{"compound": "rhombohedral CaSc₃B₄O₁₂(011̄2) surface", "space_group": "R32", "system": "terminated by O over CaBO (out of CaScB₂O₂) and O", "method": "r2SCAN", "WF [eV]": 6.18}
{"compound": "CuMgInTe3", "space_group": "Cm", "system": "Mg on Cu's site, in the growth that favours it most", "method": "r2SCAN+rVV10 with HSE06 band edges", "formation energy at the VBM for charge state +1 [eV]": -0.42, "formation energy at the VBM for charge state 0 [eV]": 0.98, "formation energy at the VBM for charge state -1 [eV]": 2.61}